Calculated properties

aqueous [YCl2(OH)(H2O)4], pentagonal bipyramidal, singlet | B3LYP-D4/C-PCM with no outer waters | shortest bond distance d(Y–Cl) 2.728 Å | longest Y–Cl bond 2.749 Å | r(Y-OH) 2.086 Å | shortest Y–Ow bond distance 2.428 Å | maximum Y–O(water) bond length 2.438 Å